Computed values

With r²SCAN, we obtain for a (11-20) slab of hexagonal Ca1 Ni1 Si2 in P63/mmc, No. 194 (5.8 Å film) a surface energy of 1.20 J/m2.

Calculations on a (010) slab of orthorhombic Mg1 S3 Zn2 in Imm2, No. 44 (11.6 Å film) with HSE yield a computed band gap of 3.80 eV.

Calculations on Sb at the Nb position (Sb_{Nb}) (site 1 of 2) in hexagonal Co1 Nb3 S6 in P6322, No. 182 (1 in 12) with GFN1-xTB (tight binding) yield a density of states within about 0.4 eV of the Fermi level of 1.037 states/eV per atom.

With MS0, we obtain for orthorhombic Al1 Au2 Ga3 Ti2 in Fmmm, No. 69 (remark: doubtful: it includes the strain energy of another functional's geometry) a formation energy of -0.56 eV/atom.